| formula | space group | case | method | remark | formation energy [eV per atom] |
|---|---|---|---|---|---|
| Ag2Cu7 | R-3 | - | PBEsol | - | 0.09 |
| Sn2Si5C | Pm | - | N12 | - | 0.34 |
| CoPt3Ni2 | Cmmm | - | GAM | doubtful: it includes the strain energy of another functional's geometry | -0.07 |
| LaRhNiSi2 | P4/nmm | - | vdW-DF-cx | doubtful: it includes the strain energy of another functional's geometry | -0.98 |
| Fe2PtNi6 | C2/m | - | BEEF-vdW | doubtful: it includes the strain energy of another functional's geometry | -0.06 |
| Ca4AgAu3Pb8 | I-42m | - | r2SCAN | - | -0.43 |
| ordered Sn0.25Si0.25Ge0.5 | Pmc2_1 | - | optB86b-vdW | doubtful: it includes the strain energy of another functional's geometry | 0.08 |
| Tl2Cu2HfSe4 | C2/m | - | r2SCAN+rVV10+SOC | doubtful: it includes the strain energy of another functional's geometry | -0.72 |
| NaAlP2Se6 | C2 | sheet, 1 monolayer | MACE-MPA-0+D3(BJ) (machine-learned potential) | - | -0.47 |
| Cs2NbCl4I2 | I4/mmm | - | r2SCAN+SOC | doubtful: it includes the strain energy of another functional's geometry | -1.72 |
| ordered Ca3Ga0.5Al0.5 | I4/mmm | - | LDA | doubtful: it includes the strain energy of another functional's geometry | -0.17 |
| Hf2AlN | R-3m | - | SOGGA | doubtful: it includes the strain energy of another functional's geometry | -1.15 |
| EuRhAl4SiGe | I4/mmm | - | r2SCAN | doubtful: it includes the strain energy of another functional's geometry | -0.65 |
| Pt4Ag | I4/m | - | PET-OMAD-S (machine-learned potential) | - | 0.04 |
| Fe3RuGa2 | P1 | - | PET-OMat-S (machine-learned potential) | - | -0.08 |
| VMo2 | Cmcm | - | PET-OMAD-S (machine-learned potential) | - | -0.11 |